DFT results

* BiInF6 [R-3], neutral Bi-on-In antisite, 32-atom cell: hybrid DFT (HSE06) calculated largest gap near E_F 5.154 eV, calculated gap between the highest occupied and lowest unoccupied levels 5.154 eV
* akimotoite (MgSiO3) [#148], W-for-Mg substitution (W_Mg), 1 in 14: DFT (PBEsol) net spin magnetisation per cell 2 μB
* FePt2Ni2 [#160]: PET-OMat-S (machine-learned potential) V/N 13.2 Å3/atom
* Pb7S5Se2 [#2], neutral native Pb interstitial (Pb_i), 28-atom cell: HISS+SOC calculated gap between the highest occupied and lowest unoccupied levels 0.281 eV
* PdNiCu [#107]: MACE-MPA-0 (machine-learned potential) K_0 155 GPa
* Li2BaGeO4 [I-42m], (100) surface, 10.8 Å film: hybrid DFT (HSE06) mean nearest-neighbour distance 1.916 Å, film thickness measured between the outermost atomic centers 9.857 Å, minimum atomic pair distance r_min 1.741 Å
* HfTi2VO8 [#8]: hybrid DFT (HSE06) unit-cell parameter a 12.32 Å, unit-cell parameter b 3.826 Å, c-axis length 6.566 Å
* K2IrBr6 [#12]: hybrid DFT (HSE06) largest atomic spin magnetic moment 0.685 μB
* Sc15RuN16 [#229]: hybrid DFT (HSE06) largest atomic spin magnetic moment 0.757 μB
* LaPdCuGa [#160], (11-20) facet, 4.3 Å film: AM05 E_vac − E_F 3.47 eV
* La4Al3GaO12 [#2]: MACE-MPA-0 (machine-learned potential) enthalpy of formation -3.30 eV atom⁻¹
* VCr2Mn3 [#123]: HISS electronic density of states near the Fermi level (within about 0.4 eV) 0.711 states/eV per atom
* CuAgAl2Te4 [#82]: DFT-LDA V/N 27.7 Å3/atom
* Nb5Mn4Ru [#123]: MACE-MPA-0 (machine-learned potential) C44 63.07 GPa, isotropic Poisson ratio (VRH) 0.349, polycrystalline P-wave velocity 6.073 km s⁻¹, speed of sound (shear waves, polycrystal) 2.928 km s⁻¹, Debye temperature derived from elastic moduli 399.4 K
* PtPdSi [#38], (010) facet, 9.3 Å film: DFT (PBEsol) (remark: doubtful: the cells may differ in a second way, such as a distortion that only some of them made, so their differences needn't come from the stated change) γ_surf 2.07 J/m²
* Y5CS5 [#12], (100) facet, 11.5 Å film: DFT-LDA (remark: doubtful: it includes the strain energy of another functional's geometry) γ_surf 1.50 J/m²
* BaMgBiH [#156]: MS-PBEl calculated band-gap energy 1.57 eV
* BiIn2GaS6 [#11]: DFT (r2SCAN) calculated lowest direct band-gap energy E_dir 2.272 eV
* Hg4SrZn3O8 [#166]: r2SCAN+D3(BJ) enthalpy of formation -1.14 eV atom⁻¹
* CaPtH4, slab cut parallel to the (001) plane, about 10 Å thick (on the ordered crystal's own axes): TM EA 4.45 eV
* BiInMn2O6 [#146], Fe-for-Mn substitution (Fe_Mn) (site 1 of 2), 1 in 8: DFT (r2SCAN) net spin magnetisation per cell 33 μB, largest atomic spin magnetic moment 3.997 μB
* LuIrSn [#189], (10-10) facet, 19.3 Å film: DFT (r2SCAN) γ_surf 1.55 J/m²
* YbZnPb [#186]: DFT (r2SCAN) V/N 24.1 Å3/atom
* ordered HgS0.25Te0.75 [#115], Sb-for-Te substitution (Sb_Te) (site 2 of 2), 16.7% Sb: hybrid DFT (HSE06) calculated gap between the highest occupied and lowest unoccupied levels 0.000 eV
* AgCuZnSiTe4 [I-4], Ga substituting for Si, 1 in 4: SG4 substitution energy -0.67 eV
* Ba2Pt6BSb [#166], neutral Ba-site vacancy (V_Ba), 30-atom cell: DFT (r2SCAN) average outward movement of the atoms coordinating the defect site -0.034 Å, largest displacement of a host atom 0.403 Å
* epsilon-InSe [P-6m2], sheet, 1 layer: SCAN ionisation energy 6.20 eV
* orthorhombic SrSnO3 [#62], In-for-Sn substitution (In_Sn), 12.5% In: DFT (r2SCAN) unit-cell parameter a 5.751 Å, unit-cell parameter b 8.116 Å, c-axis length 5.744 Å, mean distance between the dopant and its 6 nearest neighbours 2.135 Å, relative change in volume per atom 1.124 %
* Mg5Au3 [#140], (101) facet, 11.9 Å film: DFT-LDA E_vac − E_F 4.01 eV
* Ta9Pd26Si [#139]: DFT (r2SCAN) unit-cell parameter a 11.68 Å, c-axis length 7.999 Å
* beta-GaS [#194], Pb-for-S substitution (Pb_S), 1 in 16: HSE06+D3(BJ) (remark: doubtful) net spin magnetisation per cell 0.500 μB, largest atomic spin magnetic moment 0.120 μB
* Ti2Mo3 [#166]: DFT (r2SCAN) V/N 15.7 Å3/atom